{"compound": "tetragonal LiB₂PN₄ (101) surface", "space_group": "I4̄2m, tetragonal", "method": "DFT-r2SCAN", "remark": "may be polar", "surface energy per unit area [J/m²]": 1.64}
{"compound": "orthorhombic ThTaN₃ (210) surface", "space_group": "Pmn2₁, orthorhombic", "method": "DFT-PBEsol", "surface energy per unit area [J/m²]": 1.84}